Calculations on a short-circuited Al(111)/wurtzite Al<sub>0.67</sub>Sc<sub>0.33</sub>N(0001)/Al(111) capacitor (8 cation planes thick, ordered alloy with zigzag chains of the rarer cation, fcc Al strained to fit the film, abrupt single-domain model, with 1/3 O added for each outermost cation at its top interface, polarized away from the top interface) with r²SCAN+rVV10 (remark: not checked against measurements; an electrode reconstructed) yield an out-of-plane polarization change ΔP<sub>z</sub> from the layered hexagonal phase to the film-center structure at zero field of 100.1 μC cm⁻², an electric displacement field at the center of the film of 97.5 μC cm⁻² and an out-of-plane strain at the film center relative to bulk with the same in-plane lattice parameters of -0.6 %.

Calculations on a shorted capacitor of polar (Pca21) Hf0.5Zr0.5O2 (001) between W(110) electrodes (8 cation planes thick, ordered alloy, bcc W strained to fit the film, abrupt single-domain model, polarization counted from cubic fluorite, with W in place of all the outermost cations and 1 O added for each outermost cation at its top interface, polarized toward the top interface) with r²SCAN+rVV10 (remark: not checked against measurements) yield a normal component of the zero-field polarization for the geometry of the film's central layers, measured from centrosymmetric cubic fluorite of 54.5 μC cm⁻², an electric displacement field at the center of the film of 54.0 μC cm⁻², an out-of-plane strain at the film center relative to bulk with the same in-plane lattice parameters of -0.1 % and a bulk value of the average out-of-plane cation–anion polar shift of 0.29 Å.